{"formula": "LuSeCl", "sg": "Pmmn", "xc": "vdW-DF-C09", "volume [Å³/atom]": 26}